Crystal  Space group  Method  ε′(633 nm)  Imaginary permittivity ε″ at 633 nm
Sr4Bi3  I-43d  r²SCAN+rVV10  9.5  0.32